Calculated properties

SrSn2Br6·5H2O (C2/c, #15) by r²SCAN+rVV10 shifted to the HSE06 gap → refractive index at long wavelengths 1.97, electronic permittivity 3.88, refractive index at 589 nm 2.05, birefringence at long wavelengths 0.046, birefringence at 589 nm 0.049, Abbe number 17
KNbO(P2O7) (P21/c, #14) by DFT (r2SCAN) → hole mass (at 6° from a) 8.2 m_e, hole mass (along b) 31 m_e, hole mass (at 6° from the normal to the ab plane) 39 m_e
LaIr2GaSn (P4/nmm) by DFT (r2SCAN) → volume 20.5 Å³ per atom
Tl2PbPu3O12 (C2) by DFT (r2SCAN) → nearest neighbours (Pu–O) 1.80 Å, nearest neighbours (Pb–O) 2.64 Å, nearest neighbours (Tl–O) 2.66 Å
Mn16SiC4 (C2/m) by DFT (r2SCAN) → elastic constant (C11) 174 GPa, elastic constant (C12) 61.8 GPa, elastic constant (C13) 66.6 GPa, elastic constant (C22) 198 GPa, elastic constant (C23) 41.2 GPa, elastic constant (C33) 290 GPa
La12Co5Ge (Immm) by DFT (r2SCAN) → mean Bader charge (La) 0.76 e, mean Bader charge (Co) -1.45 e, mean Bader charge (Ge) -1.88 e
SrMgPd2 (R-3m, #166) by DFT (r2SCAN) → nearest neighbours (Mg–Pd) 2.67 Å, nearest neighbours (Sr–Pd) 3.11 Å
c-BN by DFT (r2SCAN) → electron density of states mass 0.88 m_e, effective density of conduction states at 300 K 2.1e+19 per cm³, distance to the next conduction band 4.83 eV, hole mass 0.62 m_e, hole density of states mass 2.2 m_e, effective density of valence states at 300 K 8e+19 per cm³
Ba4Zr3TiO12 (I4mm, #107) by DFT (r2SCAN) → density 6.15 g/cm³
SrCaCdBr6 (P-31c, #163) by r²SCAN+rVV10 → electron density of states mass 0.47 m_e, effective density of conduction states at 300 K 8.2e+18 per cm³, distance to the next conduction band 0.36 eV, hole mass 3.6 m_e, hole density of states mass 6.6 m_e, effective density of valence states at 300 K 4.3e+20 per cm³
PbGa2NpCl8 (P2/m, #10) by r²SCAN+rVV10 → sizes of spin moments (with spin-orbit coupling, Np) 2.70 μB
LaRhSb2 (P4/nmm, #129) by r²SCAN+rVV10 → field gradient Vzz (La) -4.23 ×10²¹ V/m², field gradient's asymmetry (La) 0.00, quadrupole coupling size (La) 21.1 MHz, highest NQR line (La) 4.52 MHz, field gradient Vzz (Rh) -1.09 ×10²¹ V/m², field gradient's asymmetry (Rh) 0.00